## (2 0 -1)-oriented Al3MoO6 surface in P21/m
r2SCAN+U results
surface energy γ: 1.14 J/m2